{"formula": "c-elemental silicon", "case": "antimony-vacancy complex (SbSi–VSi), charge 0, spin 1/2, about Cs symmetry, nucleus: Si with 4 Si at 2.34 to 2.38 Å, 5.92 Å from the atom with the most spin, mean of 2 alike", "xc": "DD-PBE0 on HSE06 geometries", "remark": "the ground state is unsure; the isotropic part lacks core polarization", "isotropic hyperfine interaction with the ²⁹Si nucleus [MHz]": -10.9, "²⁹Si anisotropic hyperfine parameter b (with A∥ = a + 2b) [MHz]": -2.85}